First-principles data

Crystal, System, Method, Remark, "O 1s core-level binding energy (CLBE, from the surface's pre-adsorption vacuum level, aligned to one measured peak) [eV]", O 1s binding energy shift relative to the substrate peak [eV], Initial-state O 1s chemical shift referenced to the substrate signal [eV], Final-state contribution to the O 1s core-level shift relative to the substrate peak [eV]
(101) surface of α-cristobalite SiO2 with a single-silanol density of 4.9 nm⁻², "O atom (in a molecule with no bond to the surface; bonded to H and C; donating an H bond to O) of intact adsorbed HCOOH, θ = 0.61 nm⁻²", r2SCAN ΔSCF on r2SCAN+rVV10 geometries, "its lab check passed, but had no case like this", 539.94, 1.97, 1.42, 0.55